Calculated properties

[DD-r2SCANH with spin-orbit coupling] triclinic Cu12SnSi5O18 (P1, no. 1): theoretical band-gap energy = 3.0 eV
[HSE] trigonal SrCuZnGaSe2S2 (P3_1, no. 144): theoretical band-gap energy = 2.5 eV
[r²SCAN] trigonal Y8Al3N6 (P-3m1, no. 164): theoretical band-gap energy = 0.0 eV
[HSE] orthorhombic Rb2PtP2 (Cmcm, no. 63): theoretical band-gap energy = 1.4 eV
[HSE] trigonal MgCr2N3 (P-3m1, no. 164): theoretical band-gap energy = 0.0 eV
[HSE] orthorhombic Cs3LiCuCl5 (Pnma, no. 62): theoretical band-gap energy = 4.6 eV
[r²SCAN] CuCdAlS3 (Cm): theoretical band-gap energy = 1.1 eV
[HSE] triclinic Mg2HfSn3I14 (P1, no. 1): theoretical band-gap energy = 2.3 eV